Relaxed structures from a DFT study of interstitial O near the interface of amorphous Al2O3 on monolayer MoS2

They can include metastable forms and reference structures, such as a clean host or a free molecule. Learned potentials proposed many of the starting structures, and made any amorphous part.

A periodic cell (Al60H8Mo16O95S32, charge -1, net moment 1 μB), relaxed in r2SCAN+rVV10:
211
Lattice="12.6898 0 0 0 10.9897 0 0 0 19.6064" pbc="T T T"
S 3.846 1.579 1.539
S 7.031 1.579 1.54
S 5.437 4.3 1.524
S 8.612 4.325 1.54
S 11.787 4.327 1.542
S 3.864 7.039 1.459
S 0.674 7.082 1.52
S 7.037 7.08 1.525
S 10.189 7.086 1.541
S 2.267 9.818 1.544
S 5.432 9.823 1.539
S 8.606 9.825 1.548
S 0.648 1.578 1.629
S 10.195 1.577 1.559
S 2.254 4.311 1.559
S 11.746 9.815 1.579
Mo 2.273 0.678 3.11
Mo 5.439 0.689 3.099
Mo 8.603 0.662 3.109
Mo 11.764 0.652 3.135
Mo 0.666 3.421 3.135
Mo 3.853 3.406 3.1
Mo 7.026 3.406 3.099
Mo 10.199 3.421 3.105
Mo 5.435 6.145 3.062
Mo 2.286 6.172 3.074
Mo 8.613 6.157 3.093
Mo 11.781 6.165 3.086
Mo 3.857 8.817 3.076
Mo 0.667 8.893 3.094
Mo 7.023 8.905 3.092
Mo 10.179 8.904 3.122
S 5.436 4.328 4.649
S 11.776 4.364 4.647
S 3.875 7.045 4.601
S 7.016 7.07 4.643
S 2.275 9.791 4.622
S 5.422 9.816 4.641
S 0.674 1.575 4.683
S 3.852 1.58 4.657
S 7.021 1.585 4.67
S 10.188 1.591 4.665
S 8.608 4.33 4.662
S 2.276 4.352 4.66
S 0.684 7.069 4.652
S 10.193 7.069 4.659
S 8.589 9.819 4.672
S 11.782 9.801 4.679
O 3.929 7.033 6.087
H 1.921 10.7 6.594
H 8.261 7.032 6.77
H 8.772 1.652 6.942
H 3.136 2.324 7.322
O 11.314 3.52 7.303
O 2.175 2.653 7.374
O 2.167 10.949 7.498
O 11.604 6.554 7.725
O 8.474 6.919 7.711
O 10.487 9.146 7.685
O 12.227 0.671 7.814
O 9.273 1.583 7.759
O 4.667 2.075 7.789
O 0.672 8.912 7.88
Al 11.035 2.008 8.028
O 6.626 4.588 8.018
O 3.852 4.825 8.058
O 1.031 5.353 8.056
Al 11.968 4.851 8.158
Al 10.187 7.538 8.19
Al 11.926 9.898 8.229
Al 1.21 1.366 8.254
Al 0.706 7.152 8.314
Al 5.23 3.639 8.393
Al 2.221 4.124 8.404
O 2.631 7.613 8.427
O 4.48 9.938 8.434
Al 2.423 9.411 8.487
Al 7.081 6.115 8.606
O 5.589 7.187 8.581
Al 5.12 0.645 8.69
Al 3.93 6.471 8.677
O 6.785 1.117 9.141
O 0.419 2.781 9.247
Al 8.529 1.458 9.405
Al 5.455 8.769 9.367
O 2.245 1.155 9.693
O 10.622 1.962 9.781
O 11.524 4.759 9.885
O 10.057 7.204 9.897
O 0.152 7.319 10.017
O 11.96 9.964 10.029
O 2.631 3.852 10.1
O 9.259 0.026 10.164
O 5.231 3.441 10.196
O 7.548 6.225 10.316
O 6.81 9.382 10.254
O 2.064 9.714 10.258
O 4.79 0.6 10.495
O 3.72 6.202 10.48
Al 1.631 2.534 10.625
O 7.965 2.604 10.654
Al 11.754 3.105 10.658
Al 11.471 6.341 10.735
Al 11.018 0.296 10.781
Al 3.061 0.194 10.942
Al 6.159 1.961 10.857
O 4.566 8.631 10.885
Al 0.499 8.857 10.908
Al 3.985 4.516 11.093
Al 8.148 10.105 11.116
Al 8.895 7.151 11.312
O 12.454 1.206 11.379
Al 3.369 7.57 11.603
Al 5.553 9.994 11.745
O 0.508 3.344 11.822
Al 6.794 5.645 11.789
O 9.118 8.839 11.839
O 6.988 0.212 12.005
O 10.534 3.475 12.044
O 2.517 1.72 12.114
Al 8.796 3.151 12.073
O 10.172 6.192 12.087
O 1.708 7.937 12.116
O 5.276 5.009 12.307
O 12.509 5.745 12.267
O 12.009 8.485 12.348
O 3.846 10.415 12.418
O 10.513 10.857 12.509
O 5.801 2.319 12.627
O 2.839 4.433 12.623
O 7.661 4.346 12.685
O 7.698 6.825 12.748
Al 0.638 1.647 12.865
Al 10.49 9.152 13.042
Al 0.964 4.497 13.098
Al 10.904 4.918 13.079
Al 0.402 7.213 13.136
O 8.743 1.838 13.217
O 6.151 9.059 13.173
O 3.961 7.17 13.297
Al 7.014 1.28 13.623
Al 3.144 2.749 13.607
O 1.31 0.088 13.692
Al 10.251 1.099 13.711
Al 6.029 3.852 13.695
Al 3.052 10.859 13.857
Al 3.349 5.638 14.008
O 11.934 1.598 14.096
O 1.421 2.906 14.133
Al 8.074 5.745 14.101
O 1.516 5.928 14.149
Al 4.858 8.433 14.155
O 12.138 4.385 14.318
O 9.595 4.798 14.31
O 4.278 3.92 14.489
O 9.399 8.684 14.47
O 3.656 1.326 14.647
O 12.037 7.191 14.676
O 6.811 2.649 14.828
O 6.514 5.284 14.807
Al 7.439 9.174 14.758
O 6.89 10.935 14.806
O 3.605 9.537 14.91
O 11.636 9.801 14.905
Al 0.198 0.006 15.054
O 9.718 0.483 15.228
Al 12.547 2.87 15.395
O 5.973 8.279 15.492
Al 0.006 5.683 15.675
O 8.433 6.59 15.713
O 3.609 5.923 15.802
Al 10.091 7.165 15.761
Al 9.865 4.378 16.044
Al 12.493 8.426 15.99
Al 9.982 9.842 16.026
O 1.12 9.657 16.094
O 0.47 1.319 16.241
O 10.763 2.855 16.254
Al 4.365 4.378 16.261
Al 4.033 1.471 16.395
O 10.962 5.706 16.407
O 8.197 9.658 16.432
O 0.632 4.155 16.488
Al 2.833 9.565 16.494
Al 7.018 0.054 16.65
Al 6.971 2.786 16.594
Al 7.051 5.542 16.59
O 0.917 7.044 16.626
Al 9.807 1.433 16.703
O 3.306 3.044 16.809
O 8.29 4.161 16.784
O 10.849 8.391 16.769
O 5.686 1.353 16.877
O 5.859 4.127 17.05
Al 2.596 6.662 17.104
O 2.967 0.233 17.186
O 8.111 1.473 17.154
Al 5.524 8.113 17.187
O 3.594 8.184 17.309
O 10.532 0.028 17.485
Al 1.929 3.856 17.623
Al 1.325 0.824 17.673
O 6.283 6.687 17.666
O 5.898 9.821 17.686
H 11.29 10.848 18.074
O 2.611 5.321 18.18
H 5.446 10.228 18.435
O 1.484 2.393 18.55
O 0.341 10.758 18.595
H 0.632 10.214 19.328
H 1.07 2.37 19.435

A periodic cell (Al60H8Mo16O95S32, charge -2), relaxed in r2SCAN+rVV10:
211
Lattice="12.6898 0 0 0 10.9897 0 0 0 19.6064" pbc="T T T"
S 3.97 6.962 1.486
S 3.946 1.498 1.592
S 7.118 1.484 1.593
S 10.289 1.475 1.6
S 5.534 4.243 1.603
S 8.706 4.232 1.587
S 11.881 4.235 1.58
S 2.359 4.268 1.62
S 0.806 6.978 1.602
S 7.105 6.977 1.607
S 10.284 6.991 1.586
S 2.394 9.706 1.621
S 5.501 9.714 1.623
S 8.692 9.724 1.598
S 11.864 9.708 1.63
S 0.762 1.472 1.662
Mo 10.296 3.322 3.144
Mo 8.72 6.053 3.147
Mo 11.867 6.063 3.136
Mo 2.38 0.592 3.164
Mo 5.528 0.603 3.159
Mo 8.698 0.564 3.156
Mo 11.867 0.555 3.173
Mo 0.753 3.323 3.165
Mo 3.949 3.321 3.153
Mo 7.137 3.312 3.155
Mo 2.459 6.131 3.168
Mo 5.465 6.095 3.161
Mo 3.958 8.661 3.178
Mo 0.775 8.8 3.161
Mo 7.117 8.815 3.157
Mo 10.277 8.81 3.166
S 0.767 1.483 4.722
S 3.946 1.499 4.711
S 7.122 1.49 4.726
S 10.29 1.493 4.706
S 5.535 4.229 4.711
S 8.715 4.231 4.712
S 2.36 4.26 4.704
S 11.877 4.26 4.681
S 0.774 6.973 4.721
S 7.124 6.975 4.708
S 10.29 6.978 4.709
S 2.378 9.705 4.698
S 5.523 9.731 4.715
S 8.691 9.726 4.723
S 11.878 9.712 4.725
S 3.983 6.951 4.811
O 4.093 6.944 6.342
H 1.884 10.747 6.589
H 8.227 7.013 6.77
H 8.684 1.607 6.938
H 3.057 2.334 7.321
O 11.23 3.548 7.323
O 2.102 2.668 7.389
O 2.096 10.978 7.506
O 11.555 6.569 7.74
O 8.449 6.911 7.713
O 10.415 9.164 7.706
O 12.149 0.693 7.821
O 9.196 1.587 7.752
O 4.617 2.085 7.787
O 0.592 8.939 7.89
Al 10.949 2.025 8.018
O 6.584 4.608 8.015
O 3.814 4.807 7.995
O 0.977 5.368 8.048
Al 11.916 4.863 8.172
Al 10.135 7.55 8.196
Al 11.853 9.922 8.236
Al 1.129 1.39 8.263
Al 3.93 6.539 8.324
Al 0.646 7.172 8.304
Al 5.189 3.651 8.373
Al 2.192 4.162 8.379
O 2.557 7.646 8.379
O 4.439 9.958 8.418
O 5.596 7.232 8.548
Al 2.345 9.434 8.472
Al 7.048 6.132 8.607
Al 5.076 0.658 8.68
O 6.734 1.141 9.145
O 0.334 2.789 9.262
Al 8.477 1.484 9.413
Al 5.409 8.785 9.357
O 2.163 1.177 9.7
O 10.529 1.986 9.773
O 11.467 4.776 9.899
O 10.003 7.221 9.907
O 0.092 7.336 10.011
O 11.899 9.989 10.04
O 2.576 3.879 10.069
O 9.194 0.043 10.176
O 5.182 3.476 10.179
O 2.005 9.735 10.243
O 7.498 6.237 10.322
O 6.757 9.406 10.256
O 3.703 6.237 10.357
O 4.727 0.634 10.482
Al 1.58 2.578 10.617
O 7.901 2.629 10.659
Al 11.688 3.107 10.659
Al 11.418 6.359 10.739
Al 10.94 0.31 10.788
Al 6.09 1.996 10.848
Al 3.001 0.219 10.928
O 4.51 8.676 10.863
Al 0.447 8.872 10.899
Al 3.931 4.582 11.029
Al 8.085 10.124 11.128
Al 8.837 7.166 11.316
O 12.34 1.248 11.396
Al 3.321 7.563 11.505
Al 5.489 10.017 11.733
O 0.45 3.367 11.82
Al 6.72 5.668 11.787
O 9.06 8.855 11.847
O 6.922 0.235 12.008
O 10.47 3.497 12.049
O 2.443 1.742 12.107
Al 8.729 3.181 12.077
O 10.12 6.221 12.101
O 1.664 7.942 12.075
O 5.197 5.038 12.307
O 12.457 5.767 12.271
O 11.969 8.508 12.354
O 3.786 10.444 12.399
O 10.441 10.866 12.521
O 5.724 2.349 12.622
O 2.785 4.448 12.582
O 7.59 4.371 12.679
O 7.634 6.848 12.745
Al 0.576 1.678 12.858
Al 10.439 9.159 13.043
Al 0.924 4.522 13.09
Al 10.849 4.938 13.081
Al 0.38 7.231 13.128
O 8.676 1.863 13.217
O 3.914 7.197 13.21
O 6.091 9.082 13.167
Al 6.94 1.31 13.614
Al 3.09 2.781 13.6
O 1.239 0.11 13.682
Al 10.185 1.123 13.707
Al 5.931 3.88 13.716
Al 2.984 10.872 13.834
Al 3.351 5.653 13.943
O 11.869 1.622 14.1
O 1.36 2.931 14.131
Al 8.011 5.756 14.088
O 1.493 5.939 14.136
Al 4.786 8.43 14.125
O 12.084 4.413 14.322
O 9.529 4.808 14.302
O 4.177 3.964 14.52
O 9.356 8.678 14.476
O 3.607 1.333 14.61
O 12.034 7.222 14.674
Al 7.357 9.201 14.74
O 6.73 2.669 14.822
O 6.452 5.31 14.784
O 6.825 10.962 14.799
O 3.532 9.542 14.883
O 11.569 9.831 14.915
Al 0.137 0.03 15.049
O 9.65 0.511 15.224
Al 12.473 2.892 15.392
O 5.902 8.311 15.477
Al 12.628 5.706 15.668
O 3.648 6.077 15.687
O 8.354 6.596 15.713
Al 9.99 7.205 15.775
Al 9.774 4.411 16.043
Al 12.434 8.443 15.991
Al 9.927 9.873 16.02
O 1.062 9.666 16.071
O 0.41 1.341 16.244
O 10.685 2.889 16.253
Al 3.978 1.473 16.353
Al 4.165 4.483 16.396
O 10.885 5.743 16.385
O 8.138 9.677 16.411
O 0.545 4.178 16.509
Al 2.774 9.59 16.475
Al 6.958 0.076 16.642
Al 6.867 2.811 16.588
Al 6.943 5.552 16.566
Al 9.729 1.464 16.697
O 0.875 7.038 16.65
O 3.196 2.99 16.759
O 8.193 4.18 16.776
O 10.79 8.414 16.771
O 5.619 1.362 16.869
O 5.739 4.15 17.018
Al 2.589 6.708 16.985
O 8.035 1.502 17.145
O 2.906 0.246 17.164
Al 5.462 8.14 17.173
O 3.536 8.224 17.304
O 10.46 0.059 17.48
Al 1.862 3.81 17.585
O 6.199 6.704 17.648
Al 1.268 0.833 17.675
O 5.85 9.84 17.685
O 2.828 5.221 17.873
H 11.232 10.886 18.055
H 5.417 10.234 18.452
O 0.28 10.733 18.548
O 1.406 2.401 18.566
H 0.454 10.311 19.392
H 1.078 2.358 19.489

A periodic cell (Al60H8Mo16O95S32, charge -2), relaxed in r2SCAN+rVV10:
211
Lattice="12.6898 0 0 0 10.9897 0 0 0 19.6064" pbc="T T T"
S 6.587 1.977 1.44
S 0.15 1.985 1.507
S 3.411 2.001 1.461
S 9.723 1.982 1.489
S 1.78 4.725 1.493
S 4.978 4.738 1.489
S 8.145 4.764 1.481
S 11.302 4.766 1.479
S 0.24 7.493 1.53
S 9.718 7.492 1.528
S 8.115 10.196 1.52
S 11.31 10.198 1.53
S 3.396 7.427 1.576
S 6.525 7.49 1.555
S 1.933 10.185 1.631
S 4.889 10.183 1.594
Mo 5.002 1.145 3.024
Mo 8.138 1.062 3.04
Mo 1.788 1.165 3.023
Mo 0.166 3.804 3.041
Mo 3.392 3.8 3.032
Mo 6.584 3.788 3.021
Mo 9.725 3.835 3.037
Mo 11.298 1.054 3.059
Mo 1.821 6.502 3.121
Mo 4.948 6.495 3.137
Mo 8.128 6.564 3.076
Mo 11.326 6.572 3.064
Mo 0.218 9.322 3.096
Mo 6.543 9.328 3.116
Mo 9.721 9.318 3.088
Mo 3.416 9.14 3.22
S 0.184 1.99 4.614
S 3.405 1.996 4.567
S 6.586 1.99 4.607
S 9.714 1.998 4.588
S 1.758 4.631 4.611
S 5.013 4.621 4.618
S 8.142 4.72 4.605
S 11.299 4.749 4.596
S 0.233 7.482 4.645
S 9.732 7.476 4.626
S 8.143 10.248 4.645
S 11.312 10.236 4.642
S 1.784 10.342 4.583
S 4.998 10.352 4.647
S 6.537 7.478 4.672
S 3.374 6.886 4.967
O 3.382 8.408 5.316
H 2.121 10.628 6.559
H 8.418 6.915 6.77
H 9.088 1.694 6.975
H 3.237 2.252 7.287
O 11.447 3.434 7.331
O 2.279 2.561 7.381
O 2.354 10.837 7.49
O 11.715 6.503 7.719
O 8.586 6.817 7.722
O 10.608 9.075 7.698
O 12.405 0.566 7.843
O 9.498 1.51 7.83
O 4.777 1.963 7.801
O 0.818 8.814 7.88
O 6.72 4.471 8.036
Al 11.27 1.935 8.122
O 3.933 4.709 8.112
Al 12.067 4.808 8.122
O 1.135 5.263 8.082
Al 1.391 1.23 8.245
Al 10.294 7.473 8.196
Al 12.069 9.796 8.221
Al 0.835 7.063 8.304
Al 5.322 3.524 8.404
O 2.79 7.484 8.355
Al 2.589 9.29 8.438
O 4.635 9.811 8.437
Al 2.281 3.994 8.465
Al 7.198 5.995 8.608
O 5.695 7.056 8.588
Al 5.236 0.527 8.679
Al 4.038 6.338 8.758
O 6.905 0.986 9.131
O 0.549 2.682 9.253
Al 8.629 1.32 9.393
Al 5.613 8.651 9.364
O 2.404 1.032 9.692
O 10.881 1.852 9.889
O 11.638 4.738 9.865
O 10.169 7.137 9.909
O 0.304 7.227 10.018
O 12.092 9.831 10.019
O 5.339 3.323 10.212
O 2.709 3.695 10.153
O 2.238 9.57 10.23
O 9.425 10.937 10.181
O 7.662 6.107 10.323
O 6.975 9.256 10.257
O 4.929 0.474 10.501
O 3.799 6.08 10.526
O 8.092 2.482 10.643
Al 1.702 2.336 10.663
Al 11.869 3.153 10.65
Al 11.251 0.206 10.807
Al 11.6 6.309 10.755
Al 3.2 0.062 10.943
Al 6.272 1.843 10.866
O 4.735 8.494 10.884
Al 0.65 8.77 10.903
Al 4.074 4.371 11.116
Al 8.306 10.013 11.114
Al 9.005 7.059 11.327
O 0.14 0.896 11.402
Al 3.499 7.488 11.618
Al 6.902 5.519 11.796
Al 5.702 9.86 11.757
O 0.577 3.187 11.85
O 9.245 8.745 11.871
O 7.124 0.093 12.013
O 10.643 3.427 12.03
Al 8.916 3.042 12.065
O 10.308 6.131 12.109
O 1.842 7.859 12.134
O 2.667 1.592 12.153
O 5.377 4.888 12.33
O 12.646 5.632 12.27
O 12.136 8.352 12.34
O 3.978 10.265 12.415
O 10.687 10.755 12.514
O 5.931 2.204 12.64
O 2.957 4.288 12.636
O 7.78 4.23 12.68
O 7.811 6.711 12.745
Al 0.809 1.482 12.913
Al 1.093 4.364 13.11
Al 11.027 4.84 13.093
Al 0.556 7.097 13.145
Al 10.636 9.042 13.055
O 8.884 1.729 13.213
O 6.282 8.941 13.203
O 4.101 7.066 13.277
Al 7.147 1.172 13.634
Al 10.384 0.982 13.722
Al 3.279 2.634 13.65
Al 6.122 3.738 13.743
O 1.471 10.946 13.77
Al 3.211 10.732 13.865
Al 3.527 5.508 13.989
O 12.063 1.485 14.095
Al 8.192 5.635 14.1
O 1.67 5.795 14.148
O 1.545 2.779 14.157
Al 4.99 8.294 14.185
O 12.263 4.276 14.326
O 9.714 4.697 14.312
O 9.542 8.556 14.489
O 3.825 1.193 14.644
O 4.368 3.824 14.555
O 12.219 7.082 14.688
O 6.937 2.533 14.839
O 6.641 5.175 14.795
Al 7.564 9.069 14.774
O 7.028 10.828 14.821
O 3.739 9.41 14.931
O 11.764 9.682 14.921
Al 0.34 10.853 15.1
O 9.841 0.369 15.232
Al 12.655 2.745 15.401
O 6.109 8.185 15.526
Al 0.126 5.562 15.68
O 3.831 5.936 15.72
O 8.532 6.475 15.723
Al 10.173 7.068 15.794
Al 9.961 4.274 16.049
Al 12.623 8.288 16.02
Al 10.12 9.737 16.043
O 1.246 9.509 16.123
O 10.868 2.75 16.248
O 0.579 1.196 16.262
Al 4.165 1.33 16.395
Al 4.343 4.345 16.449
O 11.07 5.605 16.395
O 8.334 9.545 16.442
O 0.729 4.037 16.514
Al 2.962 9.454 16.516
Al 7.058 2.672 16.608
Al 7.129 5.414 16.583
Al 9.918 1.325 16.709
O 1.061 6.886 16.669
Al 7.148 10.928 16.676
O 3.377 2.844 16.793
O 8.382 4.048 16.784
O 10.977 8.274 16.786
O 5.811 1.223 16.891
O 5.929 4.01 17.034
Al 2.777 6.57 17.021
O 3.077 0.112 17.197
O 8.227 1.367 17.16
Al 5.659 8.008 17.222
O 3.727 8.084 17.336
O 10.655 10.912 17.483
Al 2.035 3.669 17.607
Al 1.434 0.7 17.705
O 6.383 6.557 17.671
O 6.043 9.706 17.736
O 3.024 5.069 17.888
H 11.412 10.747 18.083
H 5.619 10.097 18.512
O 1.551 2.271 18.58
O 0.412 10.621 18.571
H 0.968 2.297 19.379
H 0.664 10.213 19.407

A periodic cell (Al60H8Mo16O95S32, charge -1, net moment 1 μB), relaxed in r2SCAN+rVV10:
211
Lattice="12.6898 0 0 0 10.9897 0 0 0 19.6064" pbc="T T T"
S 3.746 1.681 1.532
S 6.952 1.694 1.526
S 5.342 4.422 1.542
S 8.528 4.428 1.542
S 0.587 7.164 1.535
S 3.765 7.17 1.543
S 6.931 7.154 1.53
S 10.098 7.184 1.544
S 5.382 9.937 1.472
S 8.542 9.932 1.527
S 0.564 1.677 1.637
S 10.115 1.683 1.557
S 2.166 4.409 1.572
S 11.704 4.42 1.551
S 2.19 9.898 1.561
S 11.657 9.921 1.57
Mo 11.675 0.748 3.137
Mo 2.188 0.754 3.11
Mo 5.358 0.759 3.069
Mo 8.52 0.765 3.095
Mo 0.591 3.521 3.148
Mo 3.763 3.502 3.11
Mo 6.94 3.518 3.099
Mo 10.111 3.521 3.11
Mo 2.159 6.244 3.101
Mo 5.348 6.251 3.097
Mo 8.521 6.256 3.096
Mo 11.689 6.261 3.092
Mo 0.545 8.981 3.101
Mo 3.858 9.031 3.095
Mo 6.945 9.015 3.066
Mo 10.101 9.011 3.118
S 6.934 7.183 4.647
S 2.185 9.873 4.613
S 5.407 9.946 4.604
S 0.594 1.663 4.686
S 3.777 1.659 4.651
S 6.93 1.682 4.651
S 10.092 1.689 4.664
S 2.191 4.436 4.682
S 5.349 4.424 4.661
S 8.52 4.432 4.665
S 11.686 4.458 4.658
S 0.585 7.161 4.659
S 3.765 7.175 4.655
S 10.1 7.171 4.658
S 8.509 9.925 4.66
S 11.685 9.906 4.69
O 5.524 10.004 6.085
H 1.949 10.652 6.576
H 8.213 7.076 6.784
H 8.898 1.817 7.008
H 3.143 2.316 7.322
O 11.302 3.503 7.334
O 2.171 2.628 7.369
O 2.198 10.91 7.478
O 11.588 6.574 7.697
O 8.441 6.914 7.714
O 10.48 9.144 7.664
O 12.261 0.643 7.829
O 9.34 1.6 7.834
O 4.637 2.041 7.798
O 0.687 8.893 7.873
O 6.581 4.558 8.013
Al 11.117 2.001 8.119
O 3.792 4.789 8.102
Al 11.939 4.88 8.115
O 1.008 5.334 8.059
Al 1.253 1.314 8.234
Al 10.164 7.545 8.179
Al 11.932 9.869 8.215
Al 0.71 7.139 8.296
O 2.653 7.566 8.331
Al 5.186 3.606 8.402
Al 2.141 4.056 8.468
Al 2.462 9.38 8.484
O 4.398 9.879 8.537
Al 7.056 6.079 8.601
O 5.544 7.133 8.595
Al 5.081 0.591 8.674
Al 3.888 6.412 8.765
O 6.753 1.057 9.117
O 0.438 2.768 9.232
Al 8.467 1.385 9.39
Al 5.444 8.717 9.393
O 2.276 1.096 9.677
O 10.771 1.923 9.887
O 11.513 4.814 9.853
O 10.046 7.207 9.889
O 0.179 7.302 10.009
O 11.949 9.9 10.008
O 9.288 0.025 10.165
O 5.206 3.406 10.202
O 2.583 3.766 10.155
O 6.817 9.345 10.246
O 7.539 6.186 10.306
O 2.088 9.645 10.262
O 4.795 0.567 10.506
O 3.641 6.16 10.53
O 7.951 2.556 10.632
Al 11.74 3.235 10.643
Al 1.574 2.401 10.654
Al 11.472 6.384 10.742
Al 11.127 0.283 10.799
Al 3.071 0.139 10.948
Al 6.127 1.922 10.853
O 4.603 8.546 10.933
Al 0.51 8.844 10.908
Al 3.942 4.455 11.116
Al 8.165 10.088 11.092
Al 8.879 7.13 11.305
O 0.031 0.955 11.391
Al 3.357 7.546 11.653
O 0.446 3.255 11.837
Al 6.783 5.601 11.78
O 9.108 8.819 11.835
Al 5.575 9.938 11.767
O 7 0.163 12.01
O 10.511 3.505 12.014
O 2.547 1.671 12.142
Al 8.788 3.11 12.051
O 10.178 6.206 12.092
O 1.698 7.924 12.154
O 5.263 4.969 12.3
O 12.511 5.703 12.257
O 11.99 8.424 12.326
O 3.86 10.355 12.428
O 10.561 10.83 12.5
O 5.813 2.278 12.628
O 2.818 4.387 12.646
O 7.657 4.306 12.672
O 7.688 6.787 12.734
Al 0.683 1.548 12.906
Al 10.482 9.115 13.017
Al 0.947 4.435 13.099
Al 10.895 4.915 13.08
Al 0.394 7.172 13.143
O 8.766 1.802 13.203
O 6.164 9.012 13.201
O 3.953 7.128 13.335
Al 7.03 1.243 13.622
Al 3.151 2.705 13.622
Al 10.265 1.052 13.716
Al 6.034 3.814 13.693
O 1.357 0.036 13.774
Al 3.095 10.821 13.88
Al 3.329 5.593 14.029
O 11.946 1.552 14.091
O 1.424 2.857 14.142
Al 8.069 5.722 14.097
O 1.497 5.877 14.158
Al 4.869 8.385 14.183
O 12.128 4.341 14.31
O 9.591 4.781 14.305
O 4.285 3.886 14.491
O 9.41 8.658 14.462
O 3.69 1.294 14.662
O 12.03 7.152 14.678
O 6.829 2.616 14.824
O 6.516 5.251 14.804
Al 7.448 9.139 14.767
O 6.901 10.903 14.812
O 3.63 9.5 14.941
O 11.657 9.76 14.932
Al 0.224 10.939 15.105
O 9.725 0.439 15.227
Al 12.548 2.826 15.392
O 5.988 8.238 15.514
Al 0.013 5.64 15.669
O 8.432 6.568 15.706
O 3.598 5.874 15.819
Al 10.1 7.122 15.755
Al 9.871 4.339 16.034
Al 12.497 8.379 16.009
Al 9.995 9.8 16.028
O 1.128 9.608 16.149
O 10.765 2.814 16.241
O 0.468 1.286 16.263
Al 4.377 4.338 16.262
Al 4.046 1.437 16.414
O 10.967 5.662 16.403
O 8.209 9.623 16.436
O 0.637 4.113 16.482
Al 2.848 9.53 16.521
Al 6.984 2.751 16.593
Al 7.06 5.51 16.59
O 0.917 6.997 16.629
Al 7.028 0.018 16.656
Al 9.816 1.392 16.701
O 3.315 3.013 16.818
O 8.298 4.13 16.779
O 10.847 8.343 16.776
O 5.702 1.321 16.885
O 5.87 4.09 17.049
Al 2.594 6.624 17.122
O 2.974 0.205 17.201
O 8.124 1.439 17.155
Al 5.535 8.074 17.207
O 3.602 8.14 17.328
O 10.544 10.979 17.485
Al 1.932 3.826 17.624
Al 1.333 0.801 17.694
O 6.292 6.644 17.678
O 5.906 9.785 17.695
H 11.298 10.817 18.081
O 2.596 5.289 18.202
H 5.499 10.174 18.48
O 1.495 2.371 18.563
O 0.338 10.754 18.625
H 0.641 10.197 19.345
H 1.052 2.356 19.436
